{"compound": "gas-phase electron-impact dissociative ionization e + GeH₂I → GeHI⁺ + H + 2e", "method": "CCSD(T)//ωB97X-D3(BJ)", "remark": "not checked against measurements", "thermochemical threshold energy at 0 K [eV]": 10.88}
{"compound": "the gas-phase dissociative electron attachment e⁻ + W(iPr)Cl5 → WCl5⁻ + iPr", "method": "r2SCAN-D4//ωB97X-D3(BJ)", "remark": "not checked against measurements", "thermochemical threshold energy at 0 K [eV]": -2.35}